Calculated properties

- HoScO2Cl2 in Pmma: r2SCAN+rVV10 density 5.31 g/cm³, energy above competing phases 46 meV/atom
- iron dibromide in C2/m: r2SCAN+U calculated band gap 2.62 eV
- MgCdSn in F-43m: r2SCANh calculated band gap 0.00 eV
- LiNiFe2F7 in P-1: r2SCAN+U energy of formation -2.56 eV per atom